{"formula": "2H-AlN", "case": "pair made of a beryllium-for-aluminum substitution and a titanium-for-aluminum substitution, charge -1, spin 1/2, about Cs symmetry, nucleus: N with 3 Al at 1.87 Å and 1 Ti at 2.14 Å, 2.14 Å from the atom with the most spin", "xc": "HSE06 hybrid DFT", "a_iso(¹⁴N) [MHz]": -3.11, "¹⁴N anisotropic hyperfine constant b (A∥ = a + 2b) [MHz]": 1.07, "e²Qq/h (¹⁴N) [MHz]": 0.26, "EFG asymmetry parameter η": 0.40, "spin-up minus spin-down electron count in the atom's Voronoi cell [electrons]": 0.027, "s-orbital spin population in the atom's PAW sphere [electrons]": -0.001}